Calculated properties

| crystal | symmetry | theory | net magnetic moment μ [μB/atom] |
|---|---|---|---|
| VNiBe | Pnma | DFT-r2SCAN | 0.00 |